Calculations on an isolated pair of neutral Hf and Hg atoms (lowest electronic state found, relative to the separate atoms) with scalar-relativistic r2SCAN (remark: not checked against measurements; lacks spin-orbit coupling, which matters here) yield a two-body interaction energy at 1.8 Å separation of 11.04 eV, a two-body interaction energy at 2 Å separation of 4.830 eV, a two-body interaction energy at 2.2 Å separation of 1.801 eV, a two-body interaction energy at 2.4 Å separation of 0.425 eV, a two-body interaction energy at 2.6 Å separation of -0.148 eV and a two-body interaction energy at 2.8 Å separation of -0.337 eV.